{"formula": "MgBi2Te4", "sg": "R-3m", "xc": "PET-MAD-S 1.6+D3(BJ) (machine-learned potential)", "lowest zone-center optical phonon frequency (negative if imaginary) [cm^-1]": 29.31}